Computed values

Compound	Space group	Method	Computed minimum vertical band gap [eV]
ordered In₀.₂₅Al₀.₇₅P₀.₅As₀.₅	R3m, rhombohedral	hybrid DFT (HSE06)	2.467